Calculated properties

MN12-L gives TaMoN (space group P4/nmm) a D(E) averaged from about 0.4 eV below to about 0.4 eV above E<sub>F</sub> of 0.252 states/eV per atom.

r2SCAN predicts that MoVS<sub>2</sub>Se<sub>2</sub> (space group Pm) has a D(E) averaged from about 0.4 eV below to about 0.4 eV above E<sub>F</sub> of 0.124 states/eV per atom, a spin polarization near E<sub>F</sub> of -44.45 % and a maximum atom-resolved spin moment of 1.022 Bohr magnetons.

GAM gives Au<sub>7</sub>AgIn<sub>6</sub>Sn<sub>2</sub> (space group Pmm2) a D(E) averaged from about 0.4 eV below to about 0.4 eV above E<sub>F</sub> of 0.327 states/eV per atom.

TASK predicts that a Nb-for-Ti substitution (Nb<sub>Ti</sub>) in TiMnTe<sub>4</sub> (space group P-3m1) (1 in 4) has a D(E) averaged from about 0.4 eV below to about 0.4 eV above E<sub>F</sub> of 0.419 states/eV per atom, a spin polarization near E<sub>F</sub> of 61.83 % and a maximum atom-resolved spin moment of 3.882 Bohr magnetons.

PBEsol gives Ni<sub>9</sub>ZnGa<sub>2</sub> (space group P4/mmm) a D(E) averaged from about 0.4 eV below to about 0.4 eV above E<sub>F</sub> of 1.098 states/eV per atom, a spin polarization near E<sub>F</sub> of -28.73 % and a maximum atom-resolved spin moment of 0.378 Bohr magnetons.

MGGAC gives Ti2AlN (space group P63/mmc) a D(E) averaged from about 0.4 eV below to about 0.4 eV above E<sub>F</sub> of 0.406 states/eV per atom.

r2SCAN gives a neutral Ir vacancy defect (Vac<sub>Ir</sub>) (site 3 of 3) in Mo<sub>2</sub>CrIr<sub>5</sub> (space group Amm2) (32-atom cell) a D(E) averaged from about 0.4 eV below to about 0.4 eV above E<sub>F</sub> of 0.724 states/eV per atom.

PBEsol predicts that Ca<sub>2</sub>PtLi (space group Cm) has a D(E) averaged from about 0.4 eV below to about 0.4 eV above E<sub>F</sub> of 0.542 states/eV per atom.

HSE06 predicts that a neutral Ta vacancy defect (Vac<sub>Ta</sub>) in Ta<sub>2</sub>WSi<sub>2</sub> (space group P4/mbm) (30-atom cell) has a D(E) averaged from about 0.4 eV below to about 0.4 eV above E<sub>F</sub> of 0.381 states/eV per atom.

r2SCAN gives TiNbSn4 (space group I4/mcm) a D(E) averaged from about 0.4 eV below to about 0.4 eV above E<sub>F</sub> of 0.576 states/eV per atom.

r²SCAN+D3(BJ) predicts that W2V2S5Se3 (space group P3m1) has a D(E) averaged from about 0.4 eV below to about 0.4 eV above E<sub>F</sub> of 0.167 states/eV per atom, a spin polarization near E<sub>F</sub> of -42.76 % and a maximum atom-resolved spin moment of 0.974 Bohr magnetons.

vdW-DF-cx gives Sc substituting for Zr (15-fold site) in Zr3AlN (space group Cmcm) (1 in 18) a D(E) averaged from about 0.4 eV below to about 0.4 eV above E<sub>F</sub> of 0.634 states/eV per atom.

HSEsol gives a Zn-for-Nb substitution (Zn<sub>Nb</sub>) in L12 NbRu<sub>3</sub> (1 in 8) a D(E) averaged from about 0.4 eV below to about 0.4 eV above E<sub>F</sub> of 0.792 states/eV per atom.

mBEEF gives Co<sub>3</sub>Si<sub>2</sub> (space group P-3m1) a D(E) averaged from about 0.4 eV below to about 0.4 eV above E<sub>F</sub> of 0.351 states/eV per atom.

PBEsol predicts that Ti<sub>2</sub>V<sub>4</sub>Co<sub>5</sub>Ir (space group Imm2) has a D(E) averaged from about 0.4 eV below to about 0.4 eV above E<sub>F</sub> of 1.105 states/eV per atom, a spin polarization near E<sub>F</sub> of 36.78 %, a maximum atom-resolved spin moment of 1.231 Bohr magnetons and a Ti<sub>6</sub>Co<sub>5</sub>Ir–V<sub>6</sub>Co<sub>5</sub>Ir mixing energy (Immm endmembers as reference) of 12.46 meV per atom.

HSE06+D3(BJ) predicts that a neutral S antisite on the Pt site (S<sub>Pt</sub>) (site 1 of 5) in ordered PtSSe<sub>0.8</sub>Te<sub>0.2</sub> (space group P3m1) (45-atom cell) has a D(E) averaged from about 0.4 eV below to about 0.4 eV above E<sub>F</sub> of 0.150 states/eV per atom.